Formula	Space group	Functional	Remark	Energy of mixing ΔE_mix (reference states: PbSe2 and PbS2, both in space group I4/mcm) [meV/atom]
PbSeS	Ima2	r²SCAN	doubtful: the cell and its end members may not have kept one structure	14.23